* FrOH·H2O [Amm2]: r²SCAN electric field gradient V_zz at Fr -3.38 ×10²¹ V/m², asymmetry parameter of the electric field gradient at Fr 0.83
* Ca2YIn9 [P4/mmm]: r²SCAN incompressibility 47 GPa
* Cl6 Hf1 V1 [P-31c]: r²SCAN+U+rVV10 ⟨V_Bader⟩(Hf) 11.4 Å^3, ⟨V_Bader⟩(V) 11.1 Å^3, ⟨V_Bader⟩(Cl) 28.9 Å^3
* Ni4 Pt1 Rh1 [P4/mmm]: r²SCAN nearest-neighbour spacing d(Ni–Ni) 2.47 angstrom, Ni–Rh nearest-neighbor distance 2.58 angstrom, Ni–Pt nearest-neighbor distance 2.62 angstrom
* Cu2InTeS2 [Cc]: r²SCAN E_form -0.43 eV/atom
* Y2Fe2RhIr2B4 [Fmmm]: r²SCAN absorption cross section per unit volume of a small sphere in water from 400 to 700 nm 15 μm²/μm³, absorption cross section per unit volume of a small sphere in water from 700 to 1350 nm 5.3 μm²/μm³
* Ta4CoSi [P4/mcc]: r²SCAN bulk resistivity times mean free path along the axis where the product is largest 23.1 ×10⁻¹⁶ Ω m²
* Ge2 Rh2 Sc1 [I4/mmm]: r²SCAN plasma frequency ω_p 4.12 eV, root-mean-square Fermi velocity 4.65 ×10⁵ m/s, interconnect figure of merit ρλ 15.5 ×10⁻¹⁶ Ω m², lowest plasma frequency ω_p 3.47 eV, Drude plasma energy (maximum over directions) 5.18 eV, ρ × λ (best axis) 10.6 ×10⁻¹⁶ Ω m²
* Al4 Cu2 La1 Si1 [P4/nmm]: r²SCAN magnitude of the Al quadrupole coupling constant 6.06 MHz, highest zero-field quadrupole resonance frequency of the Al nuclei 1.67 MHz, electric field gradient V_zz at Si -1.36 ×10²¹ V/m², asymmetry parameter of the electric field gradient at Si 0.00
* Ba2FeN2 [C2/m]: r²SCAN largest on-site spin moment (sphere-integrated) 2.46 μB
* O4 S1 Sr1 [Cmcm]: r²SCAN K/G 2.36, P-wave velocity V_P 5.08 km s⁻¹, transverse sound velocity 2.64 km s⁻¹, average sound velocity 2.96 km s⁻¹, Debye temp. 361 K, theoretical minimum κ_L 0.97 W/mK; vs expt.: O4 S1 Sr1 (celestite, Pnma): longitudinal speed of sound 5.28 km/s (isotropic polycrystal average), transverse speed of sound 2.33 km/s
* C16H12Br2CuN4 [P-1]: r²SCAN+rVV10 DOS effective mass m_d* of the conduction band 19 m_e, N_c at 300 K 2e+21 cm^-3, energy offset of the next same-spin conduction band 0.93 eV, hole DOS mass m_dh 12 m_e, effective density of states in the valence band at 300 K 1e+21 cm^-3, separation of the two highest valence bands in the VBM spin channel 0.24 eV